Within r²SCAN+rVV10, RbTlF2 [Pmmn, #59] (2 + 2 superlattice) is found to have an average distance from Rb to its 5 nearest neighbors of 2.719 Å.